iron aluminum nitride (Fe6Al2N) (P4/mmm); DFT-HSE06; computed band gap 0.00 eV
intermetallic HfAgZn2 (Fm-3m), at the lattice parameters of LaAgZn2; WC; mean density of states in a window of roughly ±0.2 eV centred on EF 0.529 states/eV per atom; average electron speed at the Fermi level 5.368 10⁵ m/s
intermetallic V3Ag2 (I4/mmm), at the lattice parameters of Ti3Ag2; HISS; computed band gap 0.00 eV
intermetallic Sc2FeIn (P4/mmm); DFT-PBEsol; reflectivity at 589 nm 52.23 %; n at 589 nm 3.639; extinction coefficient at 589 nm 2.992; n at 193 nm 0.906; extinction coefficient at 193 nm 2.097
hafnium titanium tin sulfide (HfTiSnS6) (R-3), [11-20] axis strained uniaxially by +2.25%; MS1; computed band gap 0.60 eV
intermetallic Gd3Cd7 (Cmmm); DFT-PBEsol; bulk modulus 61 GPa
cesium sodium arsenide (CsNa5As2) (Immm); DFT-r2SCAN; bulk modulus 16 GPa
rubidium palladium sulfide (Rb2PdS2) (Cmc21); DFT-r2SCAN; formation energy -1.04 eV per atom
hafnium zirconium nickel silicide (HfZrNi2Si4) (P4mm), pressurized to 4 GPa; DFT-HSE06; mean density of states in a window of roughly ±0.2 eV centred on EF 0.407 states/eV per atom
tin manganese telluride (Sn2MnTe4) (C2/m), magnetic moments in a 120° spiral; optB86b-vdW; magnetic moment per atom 0.00 μB per atom
zirconium cobalt palladium germanide (Zr3CoPd2Ge3) (Amm2); DFT-r2SCAN; average volume per atom 16.6 Å^3/atom
tristrontium tungstate (Sr3WO6) (C2/m), -1% (010) biaxial strain; DFT-PBEsol; conduction-band effective mass 0.93 mₑ